DFT results

| Compound | Space group | Case | Method | Remark | Result |
|---|---|---|---|---|---|
| hexagonal TiHf8 | P6/mmm | - | AM05 | - | cell volume per atom 20.9 Å3/atom |
| trigonal Mg3ZrCu8 | P3m1 | cobalt-on-copper substitution (site 1 of 4), 1/24 substitution | r2SCAN meta-GGA | - | substitution energy 0.66 eV |
| tetragonal Pt3Cu2(110) surface | P4/m | 17.2 Å thin film | MEAM (force field) | - | surface energy σ 2.02 J m-2 |
| NpIr2Si2 | P4/nmm | - | DFT (PBEsol) | not the ground state | heat of formation -0.67 eV/atom |
| orthorhombic indium vanadate | - | aluminum-on-vanadium substitution, 1/6 substitution | DFT (PBEsol) | - | net spin magnetization integrated over the cell 2 μ_B; highest spin moment of any atom 0.592 μ_B |
| orthorhombic Cs2HfBr2Cl3I | Fmm2 | - | mTASK | - | orientationally averaged effective hole mass (harmonic average) 1.030 m₀ |
| hexagonal Zr2AgZn6(10-10) surface | P6/mmm | 13.1 Å thin film | r2SCAN meta-GGA | - | work function φ 4.34 eV |
| monoclinic ordered In0.25Ga0.75As0.5Sb0.5 | C2 | cadmium-on-gallium substitution (site 2 of 2), 1/12 substitution | SCAN+rVV10 | doubtful: it includes the strain energy of another functional's geometry | substitution energy 0.69 eV |
| VMnCoSi | F-43m | (110) surface, 7.9 Å film | r2SCAN meta-GGA | doubtful | magnetic moment 0.13 μ_B/atom |
| monoclinic ZnIn5Te8 | C2 | neutral fluorine interstitial defect, 28-atom supercell | DFT-LDA | - | electronic DOS in a window of about ±0.4 eV centered on the Fermi energy 0.264 states/eV per atom |
| hexagonal Y6NiSn2 | P-62m | lead-on-tin substitution, 1/6 substitution | vdW-DF2 | doubtful: it includes the strain energy of another functional's geometry | substitution energy 0.35 eV |
| InGa6P2As5 | Imm2 | neutral P-on-As antisite (site 1 of 5), 28-atom cell, from the pure elements | r2SCAN+D4 | - | defect formation energy -0.10 eV |
| monoclinic Au3Ag7 | C2/m | - | MACE-MPA-0 (machine-learned potential) | - | wavenumber of the lowest-lying optical phonon at the Brillouin zone centre (negative if imaginary) 49.46 cm^-1 |
| tetragonal Ni6In2N | P4/mmm | neutral vacancy on the indium sublattice, 36-atom supercell | DFT (PBEsol) | - | electronic DOS in a window of about ±0.4 eV centered on the Fermi energy 0.818 states/eV per atom |
| zircon-type bismuth vanadate(100) surface | - | 3.7 Å thin film | DFT (PBEsol) | - | IP 7.41 eV |
| trigonal IrCo4Ni3(11-20) surface | P3m1 | 3.8 Å thin film | BLYP | - | electronic DOS in a window of about ±0.2 eV centered on the Fermi energy 1.489 states/eV per atom; spin polarization ratio near the Fermi energy -58.49 %; highest spin moment of any atom 1.935 μ_B |